Crystal; Symmetry; System; Method; Remark; Static dielectric constant
LuAgSSe; R-3m, #166; -; PBEsol; -; 21.7
RbSbO2; C2/c; -; PBEsol; -; 10.0
Cs2NaAlF6; Fm-3m; -; r²SCAN; -; 6.8
Ba2LuAsO6; Fm-3m, #225; -; r²SCAN; -; 18.9
MgGePAs; I2_12_12_1, #24; -; r²SCAN; -; 11.3
RbGaC2O6; R-3, #148; lattice parameters set to RbAlC2O6 values; r2SCAN+D3(BJ); -; 6.4
Cd4MgS4Se; R3m, #160; +1.6% equibiaxial strain in (11-20); PBEsol; doubtful; 9.7
barium aluminum niobate (Ba2AlNbO6); Fm-3m, #225; -; r²SCAN; -; 27.9
Zn2PBr; I-42d, #122; -0.5% uniaxial strain parallel to [001]; PBEsol; -; 12.7
K2Ca2SbBi; P4mm, #99; -; r²SCAN; -; 12.5
CdZn2S3; Cc, #9; under 4 GPa pressure; r²SCAN; -; 8.3
K3H2F; P-3m1; -; r²SCAN; -; 6.5